crystal  functional  remark  result
β-Al0.25Ga1.75O3/β-Ga2O3 on β-Al0.25In0.25Ga1.5O3(001)  a dielectric-dependent hybrid+SOC  this method failed a lab check: barrier for holes  hole barrier from the first layer into the second 0.014 eV
β-Al₀.₂₅In₀.₂₅Ga₁.₅O₃/β-Al₁.₅In₀.₂₅Ga₀.₂₅O₃ heterojunction, coherently strained to (010)-oriented β-Ga₂O₃  a dielectric-dependent hybrid+SOC  this method failed a lab check: barrier for holes  hole barrier from the first layer into the second 0.201 eV
MgS0.75Se0.125Te0.125/Al0.3125Ga0.6875As on Ge(110)  HSE06+SOC  -  hole barrier from the first layer into the second -1.417 eV; calculated first layer's gap 3.278 eV; calculated second layer's gap 1.719 eV
LaIn0.25Al0.75O3/Sr0.5Ba0.5TiO3 heterojunction, coherently strained to (001)-oriented Sr0.5Ba0.5TiO3  a dielectric-dependent hybrid+SOC  -  hole barrier from the first layer into the second -0.282 eV; calculated first layer's gap 6.275 eV; calculated second layer's gap 3.286 eV
Sr₀.₅Pb₀.₅Hf₀.₇₅Sn₀.₂₅O₃/Pb₀.₅Ba₀.₅ZrO₃ heterojunction, coherently strained to (001)-oriented Sr₀.₅Pb₀.₅Hf₀.₇₅Sn₀.₂₅O₃  a dielectric-dependent hybrid+SOC  -  hole barrier from the first layer into the second 0.068 eV; calculated first layer's gap 4.365 eV; calculated second layer's gap 4.189 eV
Hg0.125Mg0.875Se/InAs on CdS0.25Se0.75(110)  HSE06+SOC  -  hole barrier from the first layer into the second -1.398 eV; calculated first layer's gap 2.509 eV; calculated second layer's gap 0.322 eV
Ag₀.₅K₀.₅TaO₃/Na₀.₅K₀.₅TaO₃ heterojunction, coherently strained to (001)-oriented KTaO₃  a dielectric-dependent hybrid+SOC  -  hole barrier from the first layer into the second 0.251 eV; calculated first layer's gap 3.576 eV; calculated second layer's gap 3.856 eV
KNbO₃/Y₀.₅La₀.₅ScO₃ heterojunction, coherently strained to (001)-oriented SrTiO₃  a dielectric-dependent hybrid+SOC  -  hole barrier from the first layer into the second -0.073 eV; calculated first layer's gap 2.983 eV; calculated second layer's gap 6.366 eV
SrTiO₃/SrGe₀.₇₅Zr₀.₂₅O₃ heterojunction, coherently strained to (001)-oriented Sr₀.₅Pb₀.₅TiO₃  a dielectric-dependent hybrid+SOC  -  hole barrier from the first layer into the second 0.255 eV; calculated first layer's gap 3.439 eV; calculated second layer's gap 4.642 eV
YIn₀.₇₅Al₀.₂₅O₃/KNbO₃ heterojunction, coherently strained to (001)-oriented SrTiO₃  a dielectric-dependent hybrid+SOC  -  hole barrier from the first layer into the second 0.258 eV; calculated first layer's gap 5.338 eV; calculated second layer's gap 2.983 eV
MgS/In₀.₃₇₅Al₀.₅₆₂₅Ga₀.₀₆₂₅P heterojunction, coherently strained to (110)-oriented GaAs  HSE06+SOC  -  hole barrier from the first layer into the second -2.009 eV; calculated first layer's gap 4.532 eV; calculated second layer's gap 2.187 eV
Al0.5Ga0.5N/In0.1875Al0.375Ga0.4375N on GaN(0001)  HSE06+SOC  this method failed a lab check: barrier for holes  hole barrier from the first layer into the second -0.270 eV
Sr0.5Ca0.5SnO3/SrZr0.75Ti0.25O3 on Sr0.5Ca0.5SnO3(001)  a dielectric-dependent hybrid+SOC  -  hole barrier from the first layer into the second -0.412 eV; calculated first layer's gap 4.622 eV; calculated second layer's gap 4.791 eV
Al₀.₃₇₅In₀.₆₂₅P/Ge heterojunction, coherently strained to (110)-oriented Ge  HSE06+SOC  -  hole barrier from the first layer into the second -1.164 eV; calculated first layer's gap 2.075 eV; calculated second layer's gap 0.716 eV
SrZrO₃/BaZrO₃ heterojunction, coherently strained to (001)-oriented LaInO₃  a dielectric-dependent hybrid+SOC  -  hole barrier from the first layer into the second -0.137 eV; calculated first layer's gap 5.917 eV; calculated second layer's gap 5.265 eV
Zn₀.₃₁₂₅Cd₀.₆₈₇₅S₀.₂₅Se₀.₅₆₂₅Te₀.₁₈₇₅/GaSb₀.₈₇₅P₀.₁₂₅ heterojunction, coherently strained to (110)-oriented In₀.₉₃₇₅Al₀.₀₆₂₅As  HSE06+SOC  -  hole barrier from the first layer into the second -1.250 eV; calculated first layer's gap 1.330 eV; calculated second layer's gap 0.563 eV